{"compound": "LiTlMoO4", "space_group": "Cm", "method": "r2SCAN meta-GGA", "field gradient Vzz (Li) [×10²¹ V/m²]": -0.048, "field gradient's asymmetry (Li)": 0.27, "quadrupole coupling size (Li) [MHz]": 0.046, "highest NQR line (Li) [MHz]": 0.023, "field gradient Vzz (Tl) [×10²¹ V/m²]": -7.66, "field gradient's asymmetry (Tl)": 0.15}